Calculations on SrMnCl₄ (I4₁/a) (double counting: following, kelvin: 600) with PBEsol+DMFT at 600 K, paramagnetic yield a largest PM-state long-lived site magnetic moment along one axis calculated with DMFT of 4.9 Bohr magnetons.
With PBEsol+DMFT at 600 K with no U on the anions, paramagnetic, we obtain for Sr₄Fe₄O₁₁ (P4/mmm) (double counting: following, kelvin: 600) a largest PM-state long-lived site magnetic moment along one axis calculated with DMFT of 4.3 Bohr magnetons and a largest instantaneous local magnetic moment along one axis from DMFT of 4.39 Bohr magnetons.
Calculations on KCo2Te2 (Cmmm) (double counting: fixed, kelvin: 600) with PBEsol+DMFT at 600 K with a fixed double counting, paramagnetic yield a largest PM-state long-lived site magnetic moment along one axis calculated with DMFT of 1.3 Bohr magnetons and a largest instantaneous local magnetic moment along one axis from DMFT of 1.76 Bohr magnetons.
Calculations on betaII-Li₂CoSiO₄ (double counting: following, kelvin: 600) with PBEsol+DMFT at 600 K, paramagnetic yield a largest PM-state long-lived site magnetic moment along one axis calculated with DMFT of 2.9 Bohr magnetons and a largest instantaneous local magnetic moment along one axis from DMFT of 2.89 Bohr magnetons.
With PBEsol+DMFT at 600 K, paramagnetic, we obtain for KCrCl₃ (C2/c) (double counting: following, kelvin: 600) a largest PM-state long-lived site magnetic moment along one axis calculated with DMFT of 3.9 Bohr magnetons and a largest instantaneous local magnetic moment along one axis from DMFT of 3.99 Bohr magnetons.
Calculations on Fe₄BN₅ (I4̄) (double counting: fixed, kelvin: 600) with PBEsol+DMFT at 600 K with a fixed double counting, paramagnetic yield a largest PM-state long-lived site magnetic moment along one axis calculated with DMFT of 0.8 Bohr magnetons and a largest instantaneous local magnetic moment along one axis from DMFT of 2.10 Bohr magnetons.
Calculations on Mn₂O₃ (R3̄) (double counting: following, kelvin: 600) with PBEsol+DMFT at 600 K, paramagnetic yield a largest PM-state long-lived site magnetic moment along one axis calculated with DMFT of 4.8 Bohr magnetons and a largest instantaneous local magnetic moment along one axis from DMFT of 4.81 Bohr magnetons.
With PBEsol+DMFT at 600 K with a fixed double counting, paramagnetic, we obtain for Mn₃Ti₃O₈ (P2₁/c) (double counting: fixed, kelvin: 600) a largest PM-state long-lived site magnetic moment along one axis calculated with DMFT of 4.8 Bohr magnetons and a largest instantaneous local magnetic moment along one axis from DMFT of 4.79 Bohr magnetons.
Calculations on orthorhombic CuGeO₃ (double counting: following, kelvin: 600) with PBEsol+DMFT at 600 K, paramagnetic yield a largest PM-state long-lived site magnetic moment along one axis calculated with DMFT of 0.9 Bohr magnetons and a largest instantaneous local magnetic moment along one axis from DMFT of 0.94 Bohr magnetons.
With PBEsol+DMFT at 600 K with U = 8.8 eV, paramagnetic, we obtain for LiNiO2 (P21/c) (u: 8.8, double counting: following, kelvin: 600) a largest PM-state long-lived site magnetic moment along one axis calculated with DMFT of 1.0 Bohr magnetons and a largest instantaneous local magnetic moment along one axis from DMFT of 1.35 Bohr magnetons.
With PBEsol+DMFT at 600 K, paramagnetic, we obtain for Na₂AlCrO₄ (P2/m) (double counting: following, kelvin: 600) a largest PM-state long-lived site magnetic moment along one axis calculated with DMFT of 2.9 Bohr magnetons and a largest instantaneous local magnetic moment along one axis from DMFT of 3.07 Bohr magnetons.
Calculations on tolbachite (CuCl₂) (double counting: fixed, kelvin: 600) with PBEsol+DMFT at 600 K with a fixed double counting, paramagnetic yield a largest PM-state long-lived site magnetic moment along one axis calculated with DMFT of 0.5 Bohr magnetons and a largest instantaneous local magnetic moment along one axis from DMFT of 0.74 Bohr magnetons.
Calculations on CaCu₃O₄ (Pm3̄n) (double counting: following, kelvin: 600) with PBEsol+DMFT at 600 K, paramagnetic yield a largest PM-state long-lived site magnetic moment along one axis calculated with DMFT of 0.8 Bohr magnetons and a largest instantaneous local magnetic moment along one axis from DMFT of 0.93 Bohr magnetons.
With PBEsol+DMFT at 600 K, paramagnetic, we obtain for Li2Fe(SO4)2 (P-3) (double counting: following, kelvin: 600) a largest PM-state long-lived site magnetic moment along one axis calculated with DMFT of 3.9 Bohr magnetons and a largest instantaneous local magnetic moment along one axis from DMFT of 3.90 Bohr magnetons.
With PBEsol+DMFT at 600 K with a fixed double counting, paramagnetic, we obtain for Na₂CoTeO₆ (R3) (double counting: fixed, kelvin: 600) a largest PM-state long-lived site magnetic moment along one axis calculated with DMFT of 1.0 Bohr magnetons and a largest instantaneous local magnetic moment along one axis from DMFT of 1.55 Bohr magnetons.